According to scalar-relativistic r2SCAN, the isolated neutral C–Ge diatomic system (lowest-energy electronic solution found, classical scattering integral over the repulsive part of the pair potential, Ge impact on C at rest, energy as E_lab) (remark: not checked against measurements) has a nuclear stopping cross section (at 705 eV) of 368 eV Å², a nuclear stopping cross section (at 2114 eV) of 607 eV Å², a nuclear stopping cross section (at 7047 eV) of 958 eV Å² and a nuclear stopping cross section (at 21141 eV) of 1200 eV Å².

At the scalar-relativistic r2SCAN level, the isolated neutral B–Te diatomic system (lowest-energy electronic solution found, classical scattering integral over the repulsive part of the pair potential, B impact on Te at rest, energy as E_lab) (remark: not checked against measurements) shows a nuclear stopping cross section (at 108 eV) of 43.7 eV Å², a nuclear stopping cross section (at 325 eV) of 72.1 eV Å², a nuclear stopping cross section (at 1085 eV) of 111 eV Å² and a nuclear stopping cross section (at 3254 eV) of 140 eV Å².

According to scalar-relativistic r2SCAN, the isolated neutral Se–Sn diatomic system (lowest-energy electronic solution found, classical scattering integral over the repulsive part of the pair potential, Sn impact on Se at rest, energy as E_lab) (remark: not checked against measurements) has a nuclear stopping cross section (at 250 eV) of 572 eV Å², a nuclear stopping cross section (at 751 eV) of 1100 eV Å², a nuclear stopping cross section (at 2503 eV) of 2060 eV Å² and a nuclear stopping cross section (at 7510 eV) of 3220 eV Å².

According to scalar-relativistic r2SCAN, an isolated pair of neutral C and Pd atoms (lowest electronic state found, classical scattering by the repulsive part of the potential, Pd striking C at rest, by laboratory energy) (remark: not checked against measurements) has a nuclear stopping cross section (at 986 eV) of 418 eV Å², a nuclear stopping cross section (at 2958 eV) of 776 eV Å², a nuclear stopping cross section (at 9860 eV) of 1270 eV Å² and a nuclear stopping cross section (at 29581 eV) of 1670 eV Å².

At the scalar-relativistic r2SCAN level, an isolated pair of neutral Sc and Sn atoms (lowest electronic state found, classical scattering by the repulsive part of the potential, Sc striking Sn at rest, by laboratory energy) (remark: not checked against measurements) shows a nuclear stopping cross section (at 138 eV) of 255 eV Å², a nuclear stopping cross section (at 414 eV) of 454 eV Å², a nuclear stopping cross section (at 1379 eV) of 783 eV Å² and a nuclear stopping cross section (at 4136 eV) of 1190 eV Å².

At the scalar-relativistic r2SCAN level, the isolated neutral Be–Os diatomic system (lowest-energy electronic solution found, classical scattering integral over the repulsive part of the pair potential, Be impact on Os at rest, energy as E_lab) (remark: not checked against measurements) shows a nuclear stopping cross section (at 105 eV) of 21.2 eV Å², a nuclear stopping cross section (at 314 eV) of 36.2 eV Å², a nuclear stopping cross section (at 1047 eV) of 56.9 eV Å² and a nuclear stopping cross section (at 3142 eV) of 75.7 eV Å².

According to scalar-relativistic r2SCAN, the isolated neutral Sb–Xe diatomic system (lowest-energy electronic solution found, classical scattering integral over the repulsive part of the pair potential, Sb impact on Xe at rest, energy as E_lab) (remark: not checked against measurements) has a nuclear stopping cross section (at 193 eV) of 599 eV Å², a nuclear stopping cross section (at 578 eV) of 1110 eV Å², a nuclear stopping cross section (at 1927 eV) of 2080 eV Å² and a nuclear stopping cross section (at 5782 eV) of 3300 eV Å².

At the scalar-relativistic r2SCAN level, an isolated pair of neutral Ba and Ta atoms (lowest electronic state found, classical scattering by the repulsive part of the potential, Ta striking Ba at rest, by laboratory energy) (remark: not checked against measurements) shows a nuclear stopping cross section (at 232 eV) of 658 eV Å², a nuclear stopping cross section (at 695 eV) of 1280 eV Å², a nuclear stopping cross section (at 2318 eV) of 2440 eV Å² and a nuclear stopping cross section (at 6953 eV) of 4130 eV Å².

According to scalar-relativistic r2SCAN, an isolated pair of neutral Cd and Ba atoms (lowest electronic state found, classical scattering by the repulsive part of the potential, Ba striking Cd at rest, by laboratory energy) (remark: not checked against measurements) has a nuclear stopping cross section (at 222 eV) of 622 eV Å², a nuclear stopping cross section (at 666 eV) of 1190 eV Å², a nuclear stopping cross section (at 2222 eV) of 2280 eV Å² and a nuclear stopping cross section (at 6665 eV) of 3680 eV Å².

At the scalar-relativistic r2SCAN level, an isolated pair of neutral Li and Mo atoms (lowest electronic state found, classical scattering by the repulsive part of the potential, Mo striking Li at rest, by laboratory energy) (remark: not checked against measurements) shows a nuclear stopping cross section (at 1483 eV) of 369 eV Å², a nuclear stopping cross section (at 4448 eV) of 573 eV Å², a nuclear stopping cross section (at 14826 eV) of 823 eV Å² and a nuclear stopping cross section (at 44477 eV) of 932 eV Å².

According to scalar-relativistic r2SCAN, the isolated neutral Mn–Cu diatomic system (lowest-energy electronic solution found, classical scattering integral over the repulsive part of the pair potential, Cu impact on Mn at rest, energy as E_lab) (remark: not checked against measurements) has a nuclear stopping cross section (at 216 eV) of 350 eV Å², a nuclear stopping cross section (at 647 eV) of 638 eV Å², a nuclear stopping cross section (at 2157 eV) of 1130 eV Å² and a nuclear stopping cross section (at 6470 eV) of 1800 eV Å².

According to scalar-relativistic r2SCAN, the isolated neutral P–Ca diatomic system (lowest-energy electronic solution found, classical scattering integral over the repulsive part of the pair potential, Ca impact on P at rest, energy as E_lab) (remark: not checked against measurements) has a nuclear stopping cross section (at 229 eV) of 377 eV Å², a nuclear stopping cross section (at 688 eV) of 649 eV Å², a nuclear stopping cross section (at 2294 eV) of 935 eV Å² and a nuclear stopping cross section (at 6882 eV) of 1220 eV Å².

At the scalar-relativistic r2SCAN level, the isolated neutral Fe–Ni diatomic system (lowest-energy electronic solution found, classical scattering integral over the repulsive part of the pair potential, Fe impact on Ni at rest, energy as E_lab) (remark: not checked against measurements) shows a nuclear stopping cross section (at 195 eV) of 301 eV Å², a nuclear stopping cross section (at 585 eV) of 563 eV Å², a nuclear stopping cross section (at 1951 eV) of 1020 eV Å² and a nuclear stopping cross section (at 5854 eV) of 1630 eV Å².

At the scalar-relativistic r2SCAN level, the isolated neutral Sr–Pt diatomic system (lowest-energy electronic solution found, classical scattering integral over the repulsive part of the pair potential, Sr impact on Pt at rest, energy as E_lab) (remark: not checked against measurements) shows a nuclear stopping cross section (at 145 eV) of 308 eV Å², a nuclear stopping cross section (at 435 eV) of 616 eV Å², a nuclear stopping cross section (at 1449 eV) of 1200 eV Å² and a nuclear stopping cross section (at 4347 eV) of 1980 eV Å².

According to scalar-relativistic r2SCAN, an isolated pair of neutral V and Ni atoms (lowest electronic state found, classical scattering by the repulsive part of the potential, V striking Ni at rest, by laboratory energy) (remark: not checked against measurements) has a nuclear stopping cross section (at 187 eV) of 278 eV Å², a nuclear stopping cross section (at 560 eV) of 520 eV Å², a nuclear stopping cross section (at 1868 eV) of 943 eV Å² and a nuclear stopping cross section (at 5604 eV) of 1480 eV Å².

According to scalar-relativistic r2SCAN, an isolated pair of neutral Ar and As atoms (lowest electronic state found, classical scattering by the repulsive part of the potential, As striking Ar at rest, by laboratory energy) (remark: not checked against measurements) has a nuclear stopping cross section (at 288 eV) of 503 eV Å², a nuclear stopping cross section (at 863 eV) of 869 eV Å², a nuclear stopping cross section (at 2875 eV) of 1410 eV Å² and a nuclear stopping cross section (at 8626 eV) of 2060 eV Å².

According to scalar-relativistic r2SCAN, the isolated neutral S–Bi diatomic system (lowest-energy electronic solution found, classical scattering integral over the repulsive part of the pair potential, Bi impact on S at rest, energy as E_lab) (remark: not checked against measurements) has a nuclear stopping cross section (at 752 eV) of 809 eV Å², a nuclear stopping cross section (at 2256 eV) of 1470 eV Å², a nuclear stopping cross section (at 7518 eV) of 2620 eV Å² and a nuclear stopping cross section (at 22555 eV) of 3960 eV Å².

According to scalar-relativistic r2SCAN, the isolated neutral Ti–Ru diatomic system (lowest-energy electronic solution found, classical scattering integral over the repulsive part of the pair potential, Ti impact on Ru at rest, energy as E_lab) (remark: not checked against measurements) has a nuclear stopping cross section (at 147 eV) of 228 eV Å², a nuclear stopping cross section (at 442 eV) of 451 eV Å², a nuclear stopping cross section (at 1474 eV) of 861 eV Å² and a nuclear stopping cross section (at 4421 eV) of 1320 eV Å².

At the scalar-relativistic r2SCAN level, the isolated neutral Si–Cd diatomic system (lowest-energy electronic solution found, classical scattering integral over the repulsive part of the pair potential, Si impact on Cd at rest, energy as E_lab) (remark: not checked against measurements) shows a nuclear stopping cross section (at 125 eV) of 150 eV Å², a nuclear stopping cross section (at 375 eV) of 279 eV Å², a nuclear stopping cross section (at 1250 eV) of 474 eV Å² and a nuclear stopping cross section (at 3750 eV) of 680 eV Å².

At the scalar-relativistic r2SCAN level, the isolated neutral Se–Y diatomic system (lowest-energy electronic solution found, classical scattering integral over the repulsive part of the pair potential, Se impact on Y at rest, energy as E_lab) (remark: not checked against measurements) shows a nuclear stopping cross section (at 189 eV) of 442 eV Å², a nuclear stopping cross section (at 566 eV) of 805 eV Å², a nuclear stopping cross section (at 1888 eV) of 1410 eV Å² and a nuclear stopping cross section (at 5665 eV) of 2240 eV Å².

According to scalar-relativistic r2SCAN, the isolated neutral Cu–Ta diatomic system (lowest-energy electronic solution found, classical scattering integral over the repulsive part of the pair potential, Cu impact on Ta at rest, energy as E_lab) (remark: not checked against measurements) has a nuclear stopping cross section (at 135 eV) of 214 eV Å², a nuclear stopping cross section (at 405 eV) of 419 eV Å², a nuclear stopping cross section (at 1351 eV) of 817 eV Å² and a nuclear stopping cross section (at 4054 eV) of 1380 eV Å².

According to scalar-relativistic r2SCAN, the isolated neutral Ca–Ru diatomic system (lowest-energy electronic solution found, classical scattering integral over the repulsive part of the pair potential, Ca impact on Ru at rest, energy as E_lab) (remark: not checked against measurements) has a nuclear stopping cross section (at 140 eV) of 212 eV Å², a nuclear stopping cross section (at 419 eV) of 406 eV Å², a nuclear stopping cross section (at 1397 eV) of 749 eV Å² and a nuclear stopping cross section (at 4190 eV) of 1120 eV Å².

At the scalar-relativistic r2SCAN level, the isolated neutral Ge–Hg diatomic system (lowest-energy electronic solution found, classical scattering integral over the repulsive part of the pair potential, Hg impact on Ge at rest, energy as E_lab) (remark: not checked against measurements) shows a nuclear stopping cross section (at 376 eV) of 710 eV Å², a nuclear stopping cross section (at 1129 eV) of 1390 eV Å², a nuclear stopping cross section (at 3762 eV) of 2620 eV Å² and a nuclear stopping cross section (at 11286 eV) of 4350 eV Å².

At the scalar-relativistic r2SCAN level, the isolated neutral Ge–Pb diatomic system (lowest-energy electronic solution found, classical scattering integral over the repulsive part of the pair potential, Ge impact on Pb at rest, energy as E_lab) (remark: not checked against measurements) shows a nuclear stopping cross section (at 135 eV) of 253 eV Å², a nuclear stopping cross section (at 405 eV) of 498 eV Å², a nuclear stopping cross section (at 1351 eV) of 954 eV Å² and a nuclear stopping cross section (at 4052 eV) of 1570 eV Å².